[r²SCAN] In₃AlAs₄ [Cm], neutral V_In (site 2 of 6), periodic cell with 48 atoms (remark: doubtful: the moment doesn't fit the electron count, so bands are partly filled on this k-mesh): net spin moment of the cell = 0.555 μB, largest spin moment on one atom = 0.130 μB
[PBEsol] RbMnVBr₆ [P312], neutral Hᵢ, 27-atom supercell, elemental reference states: formation energy = 0.96 eV
[HSE06] RbAgHgSe₂ [I4̄m2]: elastic constant C44 = 5.99 GPa, Poisson's ratio (Hill average) = 0.324, longitudinal speed of sound in a polycrystal = 2.384 km/s, transverse speed of sound in a polycrystal = 1.217 km/s, elastic Debye temperature = 133.2 K
[r²SCAN] PtV₂Te₆, neutral v_Te (next to 1 Pt and 2 V) in a sheet, periodic cell with 27 atoms: height between the outermost atoms = 3.773 Å, mean outward shift of the defect site's first shell of neighbours = 0.165 Å, largest shift of a host atom = 0.259 Å
[HSE06] Zn₆S₂TeSe₃ [P1]: computed band gap = 2.39 eV
[WC] WPt₃Ni [C2/c]: computed band gap = 0.00 eV
[HSE06] MgZnO₂ [P4/nmm], Cu_Zn, site fraction 1/8 (remark: doubtful): computed widest gap near the Fermi level = 3.164 eV; vs measured: Mg0.5Zn0.5O (alloy): band gap = 4.5 eV (film, metastable solid solution)
[SCAN+rVV10] Hf₂TiS₅Se [Cm], nanosheet, number of layers: 1: ionization energy = 6.28 eV